{"formula": "WCu2", "sg": "I4/mmm", "case": "on the lattice of TaCu2", "xc": "r²SCAN", "lowest optical phonon at the zone centre (negative if imaginary) [cm⁻¹]": 133.4}
{"formula": "In5PSb4", "sg": "R3m", "case": "+3% biaxial strain in the (0001) plane", "xc": "r2SCAN+SOC", "volume [Å³/atom]": 34.7}
{"formula": "SnHf2SiO8", "sg": "C2/m", "case": "on the lattice of SnGe2SiO8", "xc": "HSE06", "theoretical band gap [eV]": 4.54}
{"formula": "KNaSbH", "sg": "P3m1", "xc": "vdW-DF2", "mean electron effective mass [m_e]": 0.19}
{"formula": "Cs2RuCl6 (cesium ruthenium chloride)", "sg": "Fm-3m", "xc": "PBEsol+DMFT", "largest lasting moment of a d shell in the paramagnet [μB]": 1.757, "largest instantaneous moment of a d shell [μB]": 2.135}
{"formula": "SrCa3N2F2", "sg": "R-3m", "xc": "HSE06", "volume [Å³/atom]": 16.5}
{"formula": "In3AlSbAs3", "sg": "R3m", "xc": "GGA-PBEsol", "elastic constant C44 [GPa]": 23.66, "Poisson's ratio (Hill average)": 0.289, "Vickers hardness (empirical estimate) [GPa]": 4.073, "longitudinal speed of sound in a polycrystal [km/s]": 4.162, "transverse speed of sound in a polycrystal [km/s]": 2.267, "elastic Debye temperature [K]": 246.8}
{"formula": "rutile GeO2", "sg": "P42/mnm", "case": "+2.25% shear strain between [001] and [110]", "xc": "HSE06", "energy relative to the unstrained cell [meV/atom]": 2.326, "shear stress [GPa]": 3.560}
{"formula": "ZnInGaZrN4", "sg": "Pm", "xc": "r²SCAN", "mean distance from the Zr site to its 4 nearest neighbours [Å]": 2.070}
{"formula": "intermetallic NiIn2", "sg": "Fm-3m", "case": "+2% biaxial strain in the (001) plane", "xc": "r²SCAN", "volume [Å³/atom]": 20.0}
{"formula": "intermetallic W2IrRu", "sg": "P4/mmm", "xc": "WC", "theoretical band gap [eV]": 0.00}
{"formula": "SrTiPt2In", "sg": "I-4m2", "xc": "HSE06", "density of states within about 0.2 eV of the Fermi level [states/eV per atom]": 0.762, "elastic constant C11 [GPa]": 90.95, "elastic constant C12 [GPa]": 113.6, "elastic constant C13 [GPa]": 92.04, "elastic constant C33 [GPa]": 169.8, "elastic constant C44 [GPa]": 16.16}